## monoclinic Sn3HgPb2Se6 (space group C2/m)
GGA-PBEsol results
remark: doubtful: the gap is so narrow that the bands may be inverted
mean electron mass: 0.15 m_e

## cubic ordered Mg0.25Hg0.75S (space group P-43m)
GGA-PBEsol results
mean electron mass: 0.05 m_e

## Mg2ZnCdO4 (space group I-4)
r²SCAN results
mean electron mass: 0.29 m_e

## tetragonal Ca2SbH (space group P4/nmm)
WC results
mean electron mass: 0.48 m_e

## orthorhombic Bi3Pd4Zr3As (space group I222)
r²SCAN results
mean electron mass: 0.26 m_e

## orthorhombic BaSI (space group Immm)
GLLB-SC results
mean electron mass: 0.76 m_e

## monoclinic SnSiS2Se2 (space group C2)
DFT-LDA results
remark: doubtful
mean electron mass: 0.52 m_e

## rhombohedral TaS2H (space group R3m)
rVV10 results
remark: doubtful
mean electron mass: 0.70 m_e

## rhombohedral Mg2SrTeO6 (space group R-3)
r²SCAN results
mean electron mass: 0.44 m_e

## tetragonal AgMgCsTe2 (space group I-4m2)
GGA-PBEsol results
mean electron mass: 0.17 m_e

## orthorhombic Li2ZnSiS4 (space group Pmn21)
LDA+U results
mean electron mass: 0.30 m_e

## MgCd2Zn3Se6 (space group Pmm2)
r²SCAN results
mean electron mass: 0.13 m_e

## monoclinic MgCa2TeS2 (space group C2/c)
GGA-PBEsol results
mean electron mass: 0.42 m_e

## triclinic InAl3S2Se4 (space group P1)
r²SCAN results
mean electron mass: 0.28 m_e

## tetragonal K2AsOF5 (space group I4mm)
r2SCAN+D4 results
mean electron mass: 0.80 m_e

## trigonal ZrPbP2O8 (space group P-3m1)
MS-PBEl results
remark: doubtful
mean electron mass: 0.81 m_e

## rhombohedral strontium hexafluorogermanate (space group R-3m)
PBEsol+U results
mean electron mass: 0.58 m_e

## trigonal Mg2SeI2 (space group P-3m1)
r2SCAN+D4 results
mean electron mass: 0.39 m_e

## tetragonal Cd2SiTe4 (space group I-42m)
DFT-LDA results
mean electron mass: 0.75 m_e

## CsNaNb2O6 (space group Pm)
GGA-PBEsol results
remark: doubtful: it relaxed to a cell whose proportions differ from the given one's by over 8%
mean electron mass: 0.49 m_e

## FrAgO2 (space group Cmcm)
GGA-PBEsol results
mean electron mass: 1.69 m_e

## CdBe5S5Se (space group P3m1)
GGA-PBEsol results
remark: doubtful
mean electron mass: 0.66 m_e

## tetragonal VNbY2O8 (space group I-4m2)
GGA-PBEsol results
mean electron mass: 1.33 m_e

## trigonal IrSrO6I (space group P312)
r²SCAN results
mean electron mass: 1.15 m_e

## monoclinic Sn2Ge2S2TeSe (space group Pm)
DFT-LDA results
mean electron mass: 0.26 m_e

## LiTaIrAl (space group F-43m)
DFT-LDA results
mean electron mass: 0.30 m_e

## monoclinic Mg6Se4TeS (space group Cm)
r²SCAN results
mean electron mass: 0.23 m_e

## orthorhombic Zn2BeS3 (space group Imm2)
GGA-PBEsol results
mean electron mass: 0.23 m_e

## cubic AgNaSe (space group F-43m)
HSE results
mean electron mass: 0.12 m_e

## rhombohedral PtSnHfSe6 (space group R3)
r2SCAN+rVV10 results
mean electron mass: 1.20 m_e

## tetragonal ordered Mg0.8Hg0.2O (space group I4/m)
AM05 results
mean electron mass: 0.29 m_e

## AgIrS2 (space group R3m)
GGA-PBEsol results
remark: doubtful: the gap is so narrow that the bands may be inverted
mean electron mass: 0.24 m_e